## orthorhombic Br₃CsPb [Pnma]
r2SCAN results
electron effective mass m*: 0.71 m_0

## CsO₈P₂Sb [P-3], +0.8% uniaxial strain along [0001]
optB88-vdW results
electron effective mass m*: 1.13 m_0

## GeS₄Y₂ [I-4m2]
LDA results
electron effective mass m*: 0.35 m_0

## NbO₅Ta [Pm], -1.2% biaxial strain in the (010) plane
PBE results
remark: doubtful
electron effective mass m*: 0.47 m_0

## HfO₈Zr₃ [Pmmm], on the lattice of HfTi3O8
PBEsol results
remark: doubtful
electron effective mass m*: 0.66 m_0

## In₄S₂SeTe, 2D sheet, +2% uniaxial strain in its plane, at right angles to a shortest lattice vector, other dimensions held
r2SCAN results
electron effective mass m*: 0.22 m_0

## AlInSb₂ [Cm]
PBEsol results
electron effective mass m*: 0.04 m_0

## GaSe, 2D sheet
r2SCAN+D3(BJ) results
electron effective mass m*: 0.17 m_0

## Na₂NbO₆Ta [Fm-3m]
PBEsol results
remark: doubtful
electron effective mass m*: 0.39 m_0

## SnPb3O4 [I4mm], +2.4% biaxial strain in the (001) plane, other dimensions held
SCAN results
electron effective mass m*: 0.34 m_0

## AsGa₄P₂Sb [Pm]
r2SCAN results
electron effective mass m*: 0.08 m_0

## Cd2MgWO6 [I4/m]
r2SCAN results
electron effective mass m*: 0.34 m_0

## Al₂AsSb [P-4m2], +1% biaxial strain in the (001) plane
PBEsol results
electron effective mass m*: 0.13 m_0

## O₆Pb₂TiZr [Pmm2]
PBEsol results
remark: doubtful
electron effective mass m*: 1.01 m_0

## Ba2InSbSe5 [Cmc21], +3% biaxial strain in the (001) plane, other dimensions held
LDA results
electron effective mass m*: 0.19 m_0

## O₆Pb₂SnZr [P4mm]
RPBE results
electron effective mass m*: 0.39 m_0

## SnZrSe4 [I-4]
r2SCAN results
electron effective mass m*: 0.65 m_0

## O₅SbTa [I4mm]
PBE results
electron effective mass m*: 0.94 m_0

## Al₃AsGa₂P₄ [R3m]
PBEsol results
electron effective mass m*: 0.33 m_0

## BiC₂Nb [P6₃mc], at 1 GPa
PBE+D3(BJ) results
remark: doubtful: the gap is so narrow that the bands may be inverted
electron effective mass m*: 0.46 m_0

## CSi₉ [I-4]
r2SCAN results
electron effective mass m*: 0.27 m_0

## BiHf₂KO₆ [I-42m]
r2SCAN results
electron effective mass m*: 0.47 m_0

## GeO₄Si [C2], +2.4% biaxial strain in the (001) plane, other dimensions held
PBEsol results
electron effective mass m*: 0.58 m_0

## BrFNa [I4/mmm]
PBEsol results
electron effective mass m*: 0.65 m_0